Calculated properties

monoclinic Sr2GeTe2S2 (No. 11) / r2SCAN + spin-orbit coupling (remark: The undoped crystal's own electrons and holes change the coefficient by 10 μV/K or more up to 10¹⁸ per cm³ at 600 K and up to 10¹⁹ at 900 K, and the second set's often at heavier doping and lower temperature too. Those values hang on the gap, and on giving electrons and holes the same relaxation time. r2SCAN usually makes a gap too narrow. HSE06 gives these bands a gap of 0.99 eV) / undoped electrical conductivity over relaxation time at 300 K: 1.1e-05 ×10¹⁸ per Ω m s / undoped electrical conductivity over relaxation time at 600 K: 0.011 ×10¹⁸ per Ω m s / undoped electrical conductivity over relaxation time at 900 K: 0.14 ×10¹⁸ per Ω m s
beta′-arsenic(III) telluride (No. 11) / r2SCAN + spin-orbit coupling (remark: The undoped crystal's own electrons and holes change the coefficient by 10 μV/K or more up to 10¹⁹ per cm³ at 600 K and up to 10²⁰ at 900 K, and the second set's often at heavier doping and lower temperature too. Those values, of which some even have their sign reversed, hang on the gap, and on giving electrons and holes the same relaxation time. r2SCAN usually makes a gap too narrow. In the DFT code and without spin-orbit coupling, HSE06 gives these bands a gap of 0.62 eV) / undoped electrical conductivity over relaxation time at 300 K: 0.010 ×10¹⁸ per Ω m s / undoped electrical conductivity over relaxation time at 600 K: 0.52 ×10¹⁸ per Ω m s / undoped electrical conductivity over relaxation time at 900 K: 2.5 ×10¹⁸ per Ω m s
monoclinic Ca3Ga2P4 (No. 15) / r2SCAN + spin-orbit coupling / intrinsic electrical conductivity in the most conductive direction divided by the relaxation time at 900 K: 0.0033 ×10¹⁸ per Ω m s / σ_2/τ (undoped, 900 K): 0.0020 ×10¹⁸ per Ω m s / electrical conductivity divided by relaxation time (undoped, third-best conducting axis, 900 K): 0.0019 ×10¹⁸ per Ω m s
tetragonal Ag2ZnSnS4 (AZTS) (No. 121) / r2SCAN + spin-orbit coupling (remark: The undoped crystal's own electrons and holes change the coefficient by 10 μV/K or more up to 10¹⁸ per cm³ at 600 K and up to 10¹⁹ at 900 K, and the second set's often at heavier doping and lower temperature too. Those values, of which some even have their sign reversed, hang on the gap, and on giving electrons and holes the same relaxation time. r2SCAN usually makes a gap too narrow. HSE06 gives these bands a gap of 1.34 eV) / undoped electrical conductivity over relaxation time at 600 K: 0.0086 ×10¹⁸ per Ω m s / undoped electrical conductivity over relaxation time at 900 K: 0.14 ×10¹⁸ per Ω m s
tetragonal BeSiP2 (No. 122) / HSE06 + spin-orbit coupling / intrinsic electrical conductivity in the a direction divided by the relaxation time at 900 K: 0.00014 ×10¹⁸ per Ω m s / conductivity-to-relaxation-time ratio (undoped, c direction, 900 K): 0.00014 ×10¹⁸ per Ω m s
orthorhombic Na2AgSb (No. 63) / r2SCAN + spin-orbit coupling (remark: The undoped crystal's own electrons and holes change the coefficient by 10 μV/K or more up to 10¹⁸ per cm³ at 900 K, and the second set's often at heavier doping and lower temperature too. Those values hang on the gap, and on giving electrons and holes the same relaxation time. r2SCAN usually makes a gap too narrow. HSE06 gives these bands a gap of 0.99 eV) / intrinsic electrical conductivity in the a direction divided by the relaxation time at 600 K: 0.0012 ×10¹⁸ per Ω m s / intrinsic electrical conductivity in the a direction divided by the relaxation time at 900 K: 0.033 ×10¹⁸ per Ω m s / intrinsic σ/τ along b at 600 K: 0.0014 ×10¹⁸ per Ω m s / intrinsic σ/τ along b at 900 K: 0.048 ×10¹⁸ per Ω m s / conductivity-to-relaxation-time ratio (undoped, c direction, 600 K): 0.0023 ×10¹⁸ per Ω m s / conductivity-to-relaxation-time ratio (undoped, c direction, 900 K): 0.079 ×10¹⁸ per Ω m s
monoclinic PdS2 (palladium disulfide) (No. 12) / r2SCAN + spin-orbit coupling (remark: The undoped crystal's own electrons and holes change the coefficient by 10 μV/K or more up to 10¹⁹ per cm³ at 300 K, up to 10²⁰ at 600 K and up to 10²⁰ at 900 K, and the second set's often at heavier doping and lower temperature too. Those values, of which some even have their sign reversed, hang on the gap, and on giving electrons and holes the same relaxation time. r2SCAN usually makes a gap too narrow. HSE06 gives these bands a gap of 0.84 eV) / intrinsic electrical conductivity in the most conductive direction divided by the relaxation time at 300 K: 0.17 ×10¹⁸ per Ω m s / intrinsic electrical conductivity in the most conductive direction divided by the relaxation time at 600 K: 2.6 ×10¹⁸ per Ω m s / intrinsic electrical conductivity in the most conductive direction divided by the relaxation time at 900 K: 8.1 ×10¹⁸ per Ω m s / σ_2/τ (undoped, 300 K): 0.14 ×10¹⁸ per Ω m s / σ_2/τ (undoped, 600 K): 2.3 ×10¹⁸ per Ω m s / σ_2/τ (undoped, 900 K): 7.3 ×10¹⁸ per Ω m s
trigonal CaAlSiH (No. 156) / r2SCAN + spin-orbit coupling (remark: The undoped crystal's own electrons and holes change the coefficient by 10 μV/K or more up to 10¹⁸ per cm³ at 600 K and up to 10¹⁹ at 900 K, and the second set's often at heavier doping and lower temperature too. Those values, of which some even have their sign reversed, hang on the gap, and on giving electrons and holes the same relaxation time. r2SCAN usually makes a gap too narrow. HSE06 gives these bands a gap of 0.89 eV) / undoped electrical conductivity over relaxation time at 600 K: 0.015 ×10¹⁸ per Ω m s / undoped electrical conductivity over relaxation time at 900 K: 0.21 ×10¹⁸ per Ω m s
tetragonal WO3 (tungstic oxide) (No. 113) / r2SCAN + spin-orbit coupling / intrinsic electrical conductivity in the a direction divided by the relaxation time at 900 K: 0.0019 ×10¹⁸ per Ω m s / conductivity-to-relaxation-time ratio (undoped, c direction, 900 K): 7.7e-05 ×10¹⁸ per Ω m s
triclinic Sb8Se3S9 (No. 2) / r2SCAN + spin-orbit coupling (remark: The undoped crystal's own electrons and holes change the coefficient by 10 μV/K or more up to 10¹⁸ per cm³ at 900 K, and the second set's often at heavier doping and lower temperature too. Those values hang on the gap, and on giving electrons and holes the same relaxation time. r2SCAN usually makes a gap too narrow. In the DFT code and without spin-orbit coupling, HSE06 gives these bands a gap of 1.68 eV) / undoped electrical conductivity over relaxation time at 600 K: 4.4e-05 ×10¹⁸ per Ω m s / undoped electrical conductivity over relaxation time at 900 K: 0.0047 ×10¹⁸ per Ω m s
triclinic ScPSe2S2 (No. 2) / r2SCAN + spin-orbit coupling / intrinsic electrical conductivity in the most conductive direction divided by the relaxation time at 900 K: 0.0012 ×10¹⁸ per Ω m s / σ_2/τ (undoped, 900 K): 0.00056 ×10¹⁸ per Ω m s / electrical conductivity divided by relaxation time (undoped, third-best conducting axis, 900 K): 0.00012 ×10¹⁸ per Ω m s
monoclinic Sn4TeSe2S (No. 10) / HSE06 + spin-orbit coupling / intrinsic electrical conductivity in the most conductive direction divided by the relaxation time at 300 K: 12 ×10¹⁸ per Ω m s / intrinsic electrical conductivity in the most conductive direction divided by the relaxation time at 600 K: 14 ×10¹⁸ per Ω m s / intrinsic electrical conductivity in the most conductive direction divided by the relaxation time at 900 K: 19 ×10¹⁸ per Ω m s / σ_2/τ (undoped, 300 K): 11 ×10¹⁸ per Ω m s / σ_2/τ (undoped, 600 K): 14 ×10¹⁸ per Ω m s / σ_2/τ (undoped, 900 K): 19 ×10¹⁸ per Ω m s
orthorhombic YWB4 (No. 55) / HSE06 + spin-orbit coupling / intrinsic electrical conductivity in the a direction divided by the relaxation time at 300 K: 0.00073 ×10¹⁸ per Ω m s / intrinsic electrical conductivity in the a direction divided by the relaxation time at 600 K: 0.15 ×10¹⁸ per Ω m s / intrinsic electrical conductivity in the a direction divided by the relaxation time at 900 K: 1.2 ×10¹⁸ per Ω m s / intrinsic σ/τ along b at 300 K: 0.00046 ×10¹⁸ per Ω m s / intrinsic σ/τ along b at 600 K: 0.086 ×10¹⁸ per Ω m s / intrinsic σ/τ along b at 900 K: 0.65 ×10¹⁸ per Ω m s
monoclinic AgSn2As3 (No. 9) / HSE06 + spin-orbit coupling / intrinsic electrical conductivity in the most conductive direction divided by the relaxation time at 300 K: 1.1 ×10¹⁸ per Ω m s / intrinsic electrical conductivity in the most conductive direction divided by the relaxation time at 600 K: 3.6 ×10¹⁸ per Ω m s / intrinsic electrical conductivity in the most conductive direction divided by the relaxation time at 900 K: 7.0 ×10¹⁸ per Ω m s / σ_2/τ (undoped, 300 K): 0.35 ×10¹⁸ per Ω m s / σ_2/τ (undoped, 600 K): 1.4 ×10¹⁸ per Ω m s / σ_2/τ (undoped, 900 K): 3.1 ×10¹⁸ per Ω m s
orthorhombic ScNbIr2Sb2 (No. 31) / r2SCAN + spin-orbit coupling (remark: The undoped crystal's own electrons and holes change the coefficient by 10 μV/K or more up to 10¹⁸ per cm³ at 600 K and up to 10¹⁹ at 900 K, and the second set's often at heavier doping and lower temperature too. Those values, of which some even have their sign reversed, hang on the gap, and on giving electrons and holes the same relaxation time. HSE06 gives these bands a gap of 0.94 eV) / intrinsic electrical conductivity in the a direction divided by the relaxation time at 300 K: 8.7e-05 ×10¹⁸ per Ω m s / intrinsic electrical conductivity in the a direction divided by the relaxation time at 600 K: 0.046 ×10¹⁸ per Ω m s / intrinsic electrical conductivity in the a direction divided by the relaxation time at 900 K: 0.46 ×10¹⁸ per Ω m s / intrinsic σ/τ along b at 300 K: 1.8e-05 ×10¹⁸ per Ω m s / intrinsic σ/τ along b at 600 K: 0.0087 ×10¹⁸ per Ω m s / intrinsic σ/τ along b at 900 K: 0.080 ×10¹⁸ per Ω m s
tetragonal CdIn2GeN4 (No. 121) / r2SCAN + spin-orbit coupling (remark: The undoped crystal's own electrons and holes change the coefficient by 10 μV/K or more up to 10¹⁹ per cm³ at 600 K and up to 10²⁰ at 900 K, and the second set's often at heavier doping and lower temperature too. Those values, of which some even have their sign reversed, hang on the gap, and on giving electrons and holes the same relaxation time. r2SCAN usually makes a gap too narrow. HSE06 gives these bands a gap of 1.16 eV) / undoped electrical conductivity over relaxation time at 300 K: 0.00031 ×10¹⁸ per Ω m s / undoped electrical conductivity over relaxation time at 600 K: 0.099 ×10¹⁸ per Ω m s / undoped electrical conductivity over relaxation time at 900 K: 0.75 ×10¹⁸ per Ω m s
monoclinic barium bismuth oxide (No. 12) / HSE06 + spin-orbit coupling / intrinsic electrical conductivity in the most conductive direction divided by the relaxation time at 600 K: 0.050 ×10¹⁸ per Ω m s / intrinsic electrical conductivity in the most conductive direction divided by the relaxation time at 900 K: 0.56 ×10¹⁸ per Ω m s / σ_2/τ (undoped, 600 K): 0.034 ×10¹⁸ per Ω m s / σ_2/τ (undoped, 900 K): 0.41 ×10¹⁸ per Ω m s / electrical conductivity divided by relaxation time (undoped, third-best conducting axis, 600 K): 0.028 ×10¹⁸ per Ω m s / electrical conductivity divided by relaxation time (undoped, third-best conducting axis, 900 K): 0.36 ×10¹⁸ per Ω m s
rhombohedral CaBi2PdO6 (No. 146) / r2SCAN + spin-orbit coupling (remark: The undoped crystal's own electrons and holes change the coefficient by 10 μV/K or more up to 10¹⁸ per cm³ at 900 K, and the second set's often at heavier doping and lower temperature too. Those values hang on the gap, and on giving electrons and holes the same relaxation time. r2SCAN usually makes a gap too narrow. HSE06 gives these bands a gap of 2.23 eV) / undoped electrical conductivity over relaxation time at 600 K: 3e-05 ×10¹⁸ per Ω m s / undoped electrical conductivity over relaxation time at 900 K: 0.0036 ×10¹⁸ per Ω m s
defect chalcopyrite mercury indium selenide / r2SCAN + spin-orbit coupling (remark: The undoped crystal's own electrons and holes change the coefficient by 10 μV/K or more up to 10¹⁸ per cm³ at 900 K, and the second set's often at heavier doping and lower temperature too. Those values hang on the gap, and on giving electrons and holes the same relaxation time. r2SCAN usually makes a gap too narrow. HSE06 gives these bands a gap of 1.33 eV) / intrinsic electrical conductivity in the a direction divided by the relaxation time at 600 K: 0.00045 ×10¹⁸ per Ω m s / intrinsic electrical conductivity in the a direction divided by the relaxation time at 900 K: 0.018 ×10¹⁸ per Ω m s / conductivity-to-relaxation-time ratio (undoped, c direction, 600 K): 0.00033 ×10¹⁸ per Ω m s / conductivity-to-relaxation-time ratio (undoped, c direction, 900 K): 0.014 ×10¹⁸ per Ω m s
cubic Cu3AsS4 (No. 215) / r2SCAN + spin-orbit coupling (remark: The undoped crystal's own electrons and holes change the coefficient by 10 μV/K or more up to 10²¹ per cm³ at 300 K, up to 10²¹ at 600 K and up to 10²¹ at 900 K, and the second set's often at heavier doping and lower temperature too. Those values hang on the overlap, and on giving electrons and holes the same relaxation time. r2SCAN can close a real gap. HSE06 gives these bands no gap) / undoped electrical conductivity over relaxation time at 300 K: 91 ×10¹⁸ per Ω m s / undoped electrical conductivity over relaxation time at 600 K: 92 ×10¹⁸ per Ω m s / undoped electrical conductivity over relaxation time at 900 K: 94 ×10¹⁸ per Ω m s
triclinic AsTeS2 (No. 1) / r2SCAN + spin-orbit coupling (remark: The undoped crystal's own electrons and holes change the coefficient by 10 μV/K or more up to 10¹⁸ per cm³ at 900 K, and the second set's often at heavier doping and lower temperature too. Those values hang on the gap, and on giving electrons and holes the same relaxation time. r2SCAN usually makes a gap too narrow. HSE06 gives these bands a gap of 1.45 eV) / intrinsic electrical conductivity in the most conductive direction divided by the relaxation time at 600 K: 0.0011 ×10¹⁸ per Ω m s / intrinsic electrical conductivity in the most conductive direction divided by the relaxation time at 900 K: 0.057 ×10¹⁸ per Ω m s / σ_2/τ (undoped, 600 K): 0.00014 ×10¹⁸ per Ω m s / σ_2/τ (undoped, 900 K): 0.0061 ×10¹⁸ per Ω m s / electrical conductivity divided by relaxation time (undoped, third-best conducting axis, 600 K): 5.8e-05 ×10¹⁸ per Ω m s / electrical conductivity divided by relaxation time (undoped, third-best conducting axis, 900 K): 0.0027 ×10¹⁸ per Ω m s
orthorhombic Ru2Ge3 (No. 60) / r2SCAN + spin-orbit coupling (remark: The undoped crystal's own electrons and holes change the coefficient by 10 μV/K or more up to 10¹⁸ per cm³ at 600 K and up to 10¹⁹ at 900 K, and the second set's often at heavier doping and lower temperature too. Those values hang on the gap, and on giving electrons and holes the same relaxation time. In the DFT code and without spin-orbit coupling, HSE06 gives these bands a gap of 0.87 eV) / intrinsic electrical conductivity in the a direction divided by the relaxation time at 300 K: 7.5e-05 ×10¹⁸ per Ω m s / intrinsic electrical conductivity in the a direction divided by the relaxation time at 600 K: 0.033 ×10¹⁸ per Ω m s / intrinsic electrical conductivity in the a direction divided by the relaxation time at 900 K: 0.28 ×10¹⁸ per Ω m s / intrinsic σ/τ along b at 300 K: 0.00016 ×10¹⁸ per Ω m s / intrinsic σ/τ along b at 600 K: 0.071 ×10¹⁸ per Ω m s / intrinsic σ/τ along b at 900 K: 0.61 ×10¹⁸ per Ω m s
monoclinic Ge2TeS (No. 11) / r2SCAN + spin-orbit coupling (remark: The undoped crystal's own electrons and holes change the coefficient by 10 μV/K or more up to 10¹⁸ per cm³ at 600 K and up to 10¹⁹ at 900 K, and the second set's often at heavier doping and lower temperature too. Those values hang on the gap, and on giving electrons and holes the same relaxation time. r2SCAN usually makes a gap too narrow. HSE06 gives these bands a gap of 0.83 eV) / undoped electrical conductivity over relaxation time at 300 K: 2.9e-05 ×10¹⁸ per Ω m s / undoped electrical conductivity over relaxation time at 600 K: 0.027 ×10¹⁸ per Ω m s / undoped electrical conductivity over relaxation time at 900 K: 0.42 ×10¹⁸ per Ω m s
orthorhombic TaRhSi (No. 62) / r2SCAN + spin-orbit coupling (remark: The undoped crystal's own electrons and holes change the coefficient by 10 μV/K or more up to 10²¹ per cm³ at 300 K, up to 10²¹ at 600 K and up to 10²¹ at 900 K, and the second set's often at heavier doping and lower temperature too. Those values hang on the overlap, and on giving electrons and holes the same relaxation time. HSE06 gives these bands no gap) / conductivity-to-relaxation-time ratio (undoped, c direction, 300 K): 44 ×10¹⁸ per Ω m s / conductivity-to-relaxation-time ratio (undoped, c direction, 600 K): 43 ×10¹⁸ per Ω m s / conductivity-to-relaxation-time ratio (undoped, c direction, 900 K): 44 ×10¹⁸ per Ω m s